Simulation summary

Within ωB97M-V//r2SCAN+rVV10, (benzene)(1,3-cyclohexadiene)ruthenium adsorbed on a full inhibitor layer of (dimethylamino)trimethylsilane (bound by SiMe3(NMe2) + H* → SiC3H9* + C2H7N; 0.7 per nm²) on methylated amorphous SiO2 with 2.8 Si-CH3/nm² and 1.4 OH/nm² (model of SiOCH) (1.45 nm² cell) (remark: not checked against measurements; one patch of a glass that a learned potential made; the slab may have a lower form) is found to have an adsorption energy for molecular (undissociated) adsorption, negative if favourable of -0.72 eV.